## IrCo2Ni, film, in (11-20) orientation,, thickness of about 8 Å, with substitution of the outermost Co by Ru
DFT (PBEsol) results
average nearest-neighbor distance: 2.434 angstrom
distance between the outermost atomic planes: 6.506 angstrom
nearest-neighbor distance between a substituted site and the rest of the film: 2.434 angstrom

## monoclinic Ga2Al3P5 (space group Cm)
DFT-LDA results
50th-percentile optical transition energy: 4.527 eV

## rhombohedral SrCaPI (space group R3m), neutral P-site vacancy, 28-atom supercell, referenced to the pure elements
hybrid DFT (HSE06) results
remark: doubtful: it includes the strain energy of another functional's geometry
defect formation energy: 4.27 eV

## rhombohedral Ti4Ru (space group R-3m), (10-10) surface plane, 8.9-Å-thick slab
r²SCAN+D3(BJ) results
surface formation energy: 2.88 J/m^2

## orthorhombic plumbic oxide (space group Pnma), Cd-for-Pb substitution, Cd doping level: 6.25%
OFR2 results
N(E) within ~0.4 eV of EF: 0.708 states/eV per atom

## rhombohedral SnSb2Te4 (space group R-3m), Cu-for-Sn substitution, sublattice concentration 1/4
r²SCAN+rVV10 results
unit-cell edge length a: 4.290 angstrom
c-axis lattice parameter: 41.31 angstrom
average distance from the impurity site to the 6 nearest atoms: 2.945 angstrom
relative change in volume per atom: -3.721 %

## Sc2GeSb2Te7 (space group P-3m1), Bi substituting for Te (next to 3 Sc), 1 in 21
r²SCAN0 results
remark: doubtful
calculated largest eigenvalue gap in the neighborhood of the Fermi level: 0.592 eV
cell spin magnetic moment: 0.000 μ_B
largest atomic spin magnetic moment: 0.001 μ_B

## triclinic Ga2AsSb (space group P1), Te-for-As substitution (site 2 of 2), sublattice concentration 1/8
DFT (r2SCAN) results
unit-cell edge length a: 4.229 angstrom
b-axis lattice constant: 7.289 angstrom
c-axis lattice parameter: 7.277 angstrom
average distance from the impurity site to the 4 nearest atoms: 2.739 angstrom
relative change in volume per atom: 2.901 %